DFT-r2SCAN gives triclinic AuBaF6 in No. 2 a first-neighbor distance r(Au–F) of 1.94 angstrom and a first-neighbor distance r(Ba–F) of 2.72 angstrom.
r2SCAN+rVV10 predicts that orthorhombic BaLa2Se4 in No. 62 has a first-neighbor distance r(La–Se) of 2.92 angstrom and a first-neighbor distance r(Ba–Se) of 3.31 angstrom.